Simulation summary

[r2SCAN] cubic indium(III) phosphide (InP) [F-43m], Bi_P substitutional defect at a 30° Shockley partial with In core, Burgers vector 1/6⟨112⟩, line along ⟨110⟩, glide plane (111), core structure: glide set, with its core atoms paired along the line, one defect per 16.7 Å of line: distance from Bi to its nearest atom (in the bulk, charge 0) = 2.80 Å, Löwdin charge of Bi (in the bulk, charge 0) = -0.04 e, relaxation volume (in the bulk, charge 0) = 20.3 Å³